First-principles data

At the LAK on r²SCAN geometries level, an O atom (bonded to 2 In and 2 Zn; 3.87 Å from the defect) at interstitial H (charge -1; as H on metal; nearest metals Zn at 1.6 Å, Zn at 1.7 Å, In at 3.2 Å, In at 3.4 Å and Zn at 3.4 Å) in amorphous InGaZnO4 of low density (5.53 g/cm³) (remark: such values missed their lab check; a learned potential made the glass; usually not the lowest form at this charge; the sign means little, as η is near 1) shows a quadrupole coupling C_Q of ¹⁷O of 0.91 MHz.
According to LAK on r²SCAN geometries, an O atom (bonded to 1 Ga and 2 Zn; 3.84 Å from the defect) at an O vacancy (charge 0; the missing O was bonded to 2 In and 2 Zn; nearest metals Zn at 1.7 Å, In at 1.7 Å, In at 2.3 Å, Zn at 3.0 Å and Ga at 3.5 Å) in a-InGaZnO (In:Ga:Zn = 1:1:2) (remark: such values missed their lab check; a learned potential made the glass; the structure isn't a minimum in HSE06) has a quadrupole coupling C_Q of ¹⁷O of 4.05 MHz.